compound	case	functional	remark	result
thermal ALD of Ti5Si3 on Si/Ti-terminated Ti5Si3(0001) from TiCl4, then Si2H6	doses: 10 Pa for 2 s then 100 Pa for 10 s, with 5 s purges	a mean-field microkinetic model on RPBE//rev-vdW-DF2 (worse than guessing on published processes)	this model missed its lab check; some by-products' volatility is assumed; self-limited growth, off the film's composition	net Si growth per cycle (200 °C) 2.0 atoms/nm²; net Ti growth per cycle (200 °C) 1.0 atoms/nm²
thermal ALD of TiSi₂ on Si/Ti-terminated C54-TiSi₂(131) (axes a < b < c) from Ti(C₆H₆)₂, then SiH₃CH₃	doses: 10 Pa for 2 s then 100 Pa for 10 s, with 5 s purges	a mean-field microkinetic model on RPBE//rev-vdW-DF2 (worse than guessing on published processes)	this model missed its lab check; the model has no sink for the precursor's carbon, so any that stays limits growth; saturation is unsure, as dense layers rebuild the surface; no growth of TiSi2, with solid SiC favoured; that may be false, as this functional puts deposition too far uphill	net Si growth per cycle (400 °C) 0.00 atoms/nm²; net Ti growth per cycle (400 °C) 0.00 atoms/nm²